Computed values

Task: estimate the r²SCAN result for cubic ScNi4Zn intermetallic (F-43m) ((001) in-plane biaxial strain of -0.75%).
Answer: density of electronic states g(E) within roughly 0.2 eV on either side of the Fermi level 0.577 states/eV per atom, E(ε) − E(0) 1.125 meV atom⁻¹ and average in-plane normal stress (+ tensile, − compressive) -1.971 GPa